hexagonal lanthanum(III) oxide, N–Y complex (N_O–Y_La), charge -1, on the O site with 6 La at 2.73 Å, atom: Y with 6 O at 2.24 to 2.83 Å and 1 N at 2.60 Å, part of the defect; HSE06 ΔSCF on r2SCAN geometries (remark: such values missed their lab check, which had only other elements); Y 3d core-level shift with respect to Y_La in the 0 charge state: -0.36 eV
aluminium nitride, Y–vacancy complex (Y_Al–V_N), charge +3, atom: Y with 4 N at 2.14 to 2.83 Å, part of the defect; r2SCAN ΔSCF (remark: such values missed their lab check, which had only other elements); Y 3d core-level shift with respect to Y_Al in the 0 charge state: 2.71 eV; initial-state contribution to the Y 3d core-level shift relative to substitutional Y on the Al site in charge state 0: 2.90 eV; final-state contribution to the Y 3d core-level shift relative to Y on the Al site in charge state 0: -0.19 eV